Computed values

| Crystal | Symmetry | System | Theory | Remark | Result |
|---|---|---|---|---|---|
| Cu | Fm-3m | C_i–P_Cu defect pair, cell with 108 lattice sites, defect–defect distance 4.04 Å, 1 bridging host atom, C 6-fold coordinated to Cu | RPBE on rescaled r2SCAN geometries | not checked against measurements; may not be converged with the k-mesh | binding energy (positive if they attract) 0.002 eV |
| one Ir atom on free-standing pristine monolayer 1H-WSe2, at 6% biaxial tension | - | - | rev-vdW-DF2 on r2SCAN+rVV10 geometries | the same calculation in r2SCAN+rVV10 missed its lab check | binding energy (at its deepest site, against the free atom, positive if bound) 5.68 eV; energy relative to the free atom (at the transition state for passing through) -4.18 eV |
| one Li atom on free-standing monolayer h-BN with a 21.8° tilt boundary of pentagons and heptagons, with N-N bonds | - | - | HSE06+rVV10 on r2SCAN+rVV10 geometries | the same calculation in r2SCAN+rVV10 missed its lab check | binding energy (at its deepest site, against the free atom, positive if bound) 0.69 eV; energy relative to the free atom (at the transition state for passing through) 1.54 eV; energy relative to an adatom on the pristine sheet (at its deepest site) -0.56 eV; energy relative to an adatom on the pristine sheet (at the transition state for passing through) 1.68 eV |
| one V atom on free-standing graphene with a divacancy | - | - | HSE06+rVV10 on r2SCAN+rVV10 geometries | the same calculation in r2SCAN+rVV10 missed its lab check | binding energy (at its deepest site, against the free atom, positive if bound) 6.30 eV; energy relative to the free atom (at the transition state for passing through) -5.59 eV; energy relative to an adatom on the pristine sheet (at its deepest site) -5.54 eV; energy relative to an adatom on the pristine sheet (at the transition state for passing through) -4.83 eV |
| one Zn atom on an ideal, vacancy-free hexagonal bilayer SiO2 film (free-standing) | - | - | rev-vdW-DF2 on r2SCAN+rVV10 geometries | the same calculation in r2SCAN+rVV10 missed its lab check | binding energy (at its deepest site, against the free atom, positive if bound) 0.09 eV; energy relative to the free atom (at the transition state for passing through) 1.05 eV |
| Ti single atom on freestanding 1H-MoS2 (monolayer) with a 21.8° tilt grain boundary of 5-7 dislocation cores and S-S bonds | - | - | rev-vdW-DF2 on r2SCAN+rVV10 geometries | the same calculation in r2SCAN+rVV10 missed its lab check | binding energy (at its deepest site, against the free atom, positive if bound) 7.43 eV; energy relative to an adatom on the pristine sheet (at its deepest site) -4.71 eV |
| one Fe atom on a substrate-free 1T-HfS2 single layer with an isolated S vacancy in the upper atomic plane of S | - | - | RPBE on r2SCAN+rVV10 geometries | the same calculation in r2SCAN+rVV10 missed its lab check | binding energy (at its deepest site, against the free atom, positive if bound) 3.33 eV; energy relative to the free atom (at the transition state for passing through) -1.39 eV; energy relative to an adatom on the pristine sheet (at its deepest site) -0.12 eV; energy relative to an adatom on the pristine sheet (at the transition state for passing through) 1.82 eV |
| single Zn adatom on a free-standing pristine 1T-HfS2 monolayer | - | - | RPBE on r2SCAN+rVV10 geometries | the same calculation in r2SCAN+rVV10 missed its lab check | binding energy (at its deepest site, against the free atom, positive if bound) -0.15 eV |
| one Al atom on free-standing monolayer graphene with a single C vacancy at 6% biaxial stretching | - | - | r2SCAN+rVV10 | this method missed its lab check | binding energy (at its deepest site, against the free atom, positive if bound) 7.95 eV; energy relative to bulk Al (at its deepest site) -4.22 eV; energy relative to an adatom on the pristine sheet (at its deepest site) -6.42 eV |
| one Pb atom on free-standing pristine monolayer 1T-HfSe2 | - | - | RPBE on r2SCAN+rVV10 geometries | the same calculation in r2SCAN+rVV10 missed its lab check; may not be converged | binding energy (at its deepest site, against the free atom, positive if bound) 1.55 eV; energy relative to the free atom (at the transition state for passing through) 2.29 eV |
| one Cu atom on free-standing monolayer h-BN with a single N vacancy | - | - | RPBE on r2SCAN+rVV10 geometries | the same calculation in r2SCAN+rVV10 missed its lab check | binding energy (at its deepest site, against the free atom, positive if bound) 2.27 eV; energy relative to the free atom (at the transition state for passing through) 0.37 eV; energy relative to an adatom on the pristine sheet (at its deepest site) -2.39 eV; energy relative to an adatom on the pristine sheet (at the transition state for passing through) 0.26 eV |
| Al | Fm-3m | complex of substitutional Ru_Al with off-centre F_Al, 108-site supercell, pair separation 4.46 Å, lattice-site separation 4.88 Å, 1 common host neighbor, F coordinated by 3 Al | RPBE on rescaled r2SCAN geometries | the same calculation in r2SCAN missed its lab check on indium's pairs in Cu and Ag; takes r2SCAN's k-mesh correction, which is too large for this functional; may include binding to the vacancy beside F; may not be converged with the k-mesh | binding energy (positive if they attract) 0.095 eV |
| Rh | Fm-3m | N-O pair (interstitial N and interstitial O), 108-site supercell, 3.32 Å apart, sharing 1 host neighbour, N beside 6 Rh, O beside 4 Rh | DFT-r2SCAN | not checked against measurements | binding energy (positive if they attract) -0.184 eV |
| one Y adatom on free-standing monolayer h-BN with a four-atom hole (one N and its three neighbours) whose 6 rim atoms each carry one H | - | - | HSE06+rVV10 on r2SCAN+rVV10 geometries | the same calculation in r2SCAN+rVV10 missed its lab check | binding energy (at its deepest site, against the free atom, positive if bound) 0.64 eV; energy relative to the free atom (at the transition state for passing through) 0.33 eV; energy relative to an adatom on the pristine sheet (at its deepest site) -0.11 eV; energy relative to an adatom on the pristine sheet (at the transition state for passing through) 0.86 eV |
| one Ta atom on free-standing monolayer 1T-ZrS2 with one S vacancy in the upper face | - | - | HSE06+rVV10 on r2SCAN+rVV10 geometries | the same calculation in r2SCAN+rVV10 missed its lab check; a lower state that displaces an atom of the sheet isn't counted | binding energy (at its deepest site, against the free atom, positive if bound) 6.34 eV; energy relative to an adatom on the pristine sheet (at its deepest site) -0.66 eV |
| single Zr adatom on a free-standing pristine 1T-HfS2 monolayer | - | - | rev-vdW-DF2 on r2SCAN+rVV10 geometries | the same calculation in r2SCAN+rVV10 missed its lab check; may not be converged | binding energy (at its deepest site, against the free atom, positive if bound) 5.47 eV; energy relative to the free atom (at the transition state for passing through) -2.73 eV |
| Au adatom on freestanding h-BN monolayer with one B vacancy and 3 O substituents on its rim | - | - | RPBE on r2SCAN+rVV10 geometries | the same calculation in r2SCAN+rVV10 missed its lab check | binding energy (at its deepest site, against the free atom, positive if bound) -0.17 eV; energy relative to the free atom (at the transition state for passing through) 3.60 eV; energy relative to an adatom on the pristine sheet (at its deepest site) -0.02 eV; energy relative to an adatom on the pristine sheet (at the transition state for passing through) 3.41 eV |
| one Ga atom on free-standing nanoporous graphene with a pore made by removing one carbon hexagon, its 6 rim atoms replaced by O | - | - | HSE06+rVV10 on r2SCAN+rVV10 geometries | the same calculation in r2SCAN+rVV10 missed its lab check | binding energy (at its deepest site, against the free atom, positive if bound) 1.04 eV; energy relative to an adatom on the pristine sheet (at its deepest site) -0.04 eV |
| W adatom on free-standing N-doped monovacancy graphene, with the 3 atoms around the C vacancy replaced by N | - | - | rev-vdW-DF2 on r2SCAN+rVV10 geometries | the same calculation in r2SCAN+rVV10 missed its lab check; a lower state that displaces an atom of the sheet isn't counted | binding energy (at its deepest site, against the free atom, positive if bound) 6.49 eV; energy relative to an adatom on the pristine sheet (at its deepest site) -5.81 eV |
| 1T-HfSe2 monolayer, free-standing, with adjacent upper-face and lower-face Se vacancies at minimum separation and one Ta atom | - | - | rev-vdW-DF2 on r2SCAN+rVV10 geometries | the same calculation in r2SCAN+rVV10 missed its lab check; the empty opening is metastable | binding energy (at its deepest site, against the free atom, positive if bound) 5.71 eV; energy relative to the free atom (at the transition state for passing through) -4.49 eV; energy relative to an adatom on the pristine sheet (at its deepest site) -0.52 eV; energy relative to an adatom on the pristine sheet (at the transition state for passing through) 0.70 eV |
| one Cr atom on free-standing graphene with a six-atom hole (one ring) whose 6 rim atoms each carry one H | - | - | HSE06+rVV10 on r2SCAN+rVV10 geometries | the same calculation in r2SCAN+rVV10 missed its lab check | binding energy (at its deepest site, against the free atom, positive if bound) 0.42 eV; energy relative to the free atom (at the transition state for passing through) 1.34 eV; energy relative to an adatom on the pristine sheet (at its deepest site) -0.17 eV; energy relative to an adatom on the pristine sheet (at the transition state for passing through) 1.59 eV |
| one Pd atom on free-standing monolayer 1H-MoS2 with one S vacancy in the upper face, at 4% biaxial tension | - | - | RPBE on r2SCAN+rVV10 geometries | the same calculation in r2SCAN+rVV10 missed its lab check | binding energy (at its deepest site, against the free atom, positive if bound) 3.53 eV; energy relative to the free atom (at the transition state for passing through) 0.55 eV; energy relative to an adatom on the pristine sheet (at its deepest site) -1.76 eV; energy relative to an adatom on the pristine sheet (at the transition state for passing through) 2.31 eV |
| Al2Cu | I4/mcm | complex formed by two interstitial carbon atoms, theta-phase structure, 96 sites per supercell, 3.21 Å from each other, 2 bridging host atoms, both C atoms 5-fold coordinated by aluminum | PBEsol on rescaled r2SCAN geometries | not checked against measurements | binding energy (positive if they attract) 0.507 eV |
| single Al atom on freestanding pristine monolayer MoTe2 in the 1H phase | - | - | HSE06+rVV10 on r2SCAN+rVV10 geometries | the same calculation in r2SCAN+rVV10 missed its lab check | binding energy (at its deepest site, against the free atom, positive if bound) 2.56 eV; energy relative to the free atom (at the transition state for passing through) -0.11 eV |
| defect-free freestanding 1H-WS2 monolayer with one N atom on it | - | - | HSE06-D3(BJ) on r2SCAN+rVV10 geometries | barely checked against measurements; a lower state that displaces an atom of the sheet isn't counted | binding energy (at its deepest site, against the free atom, positive if bound) 0.91 eV; energy relative to ½ N2 (at its deepest site) 3.96 eV |
| one Fe atom on free-standing pristine monolayer 1H-MoS2 | - | - | HSE06+rVV10 on r2SCAN+rVV10 geometries | the same calculation in r2SCAN+rVV10 missed its lab check | binding energy (at its deepest site, against the free atom, positive if bound) 1.04 eV; energy relative to the free atom (at the transition state for passing through) 1.13 eV |
| single Ti atom on freestanding monolayer 1H-WSe2 with an O_Se substitutional defect in the upper face | - | - | rev-vdW-DF2 on r2SCAN+rVV10 geometries | the same calculation in r2SCAN+rVV10 missed its lab check; a lower state that displaces an atom of the sheet isn't counted | binding energy (at its deepest site, against the free atom, positive if bound) 3.11 eV; energy relative to an adatom on the pristine sheet (at its deepest site) -1.36 eV |
| one Au atom on free-standing graphene with a divacancy | - | - | rev-vdW-DF2 on r2SCAN+rVV10 geometries | the same calculation in r2SCAN+rVV10 missed its lab check | binding energy (at its deepest site, against the free atom, positive if bound) 4.19 eV; energy relative to the free atom (at the transition state for passing through) -4.19 eV; energy relative to an adatom on the pristine sheet (at its deepest site) -3.81 eV; energy relative to an adatom on the pristine sheet (at the transition state for passing through) -3.81 eV |
| Al/GaS monolayer with one upper-face S monovacancy (one Al atom, no substrate) | - | - | RPBE on r2SCAN+rVV10 geometries | the same calculation in r2SCAN+rVV10 missed its lab check; a lower state that displaces an atom of the sheet isn't counted | binding energy (at its deepest site, against the free atom, positive if bound) 1.26 eV; energy relative to an adatom on the pristine sheet (at its deepest site) -0.67 eV |
| Ir | Fm-3m | C-N pair (interstitial C and interstitial N), 108-site supercell | PBEsol on rescaled r2SCAN geometries | not checked against measurements; may not be converged with the cell's size | binding energy (of the most stable configuration found, positive if they attract) 0.049 eV |
| one Al atom on an ideal, vacancy-free hexagonal bilayer SiO2 film (free-standing) | - | - | rev-vdW-DF2 on r2SCAN+rVV10 geometries | the same calculation in r2SCAN+rVV10 missed its lab check | binding energy (at its deepest site, against the free atom, positive if bound) 0.19 eV; energy relative to the free atom (at the transition state for passing through) 0.85 eV |
| single Ag atom adsorbed on a free-standing 1H-MoS2 monolayer containing one substitutional Re at one Mo site | - | - | r2SCAN+rVV10 | this method missed its lab check | binding energy (at its deepest site, against the free atom, positive if bound) 0.97 eV; energy relative to the free atom (at the transition state for passing through) 4.32 eV; energy relative to bulk Ag (at its deepest site) 2.19 eV; energy relative to bulk Ag (at the transition state for passing through) 7.49 eV; energy relative to an adatom on the pristine sheet (at its deepest site) -0.11 eV; energy relative to an adatom on the pristine sheet (at the transition state for passing through) 5.19 eV |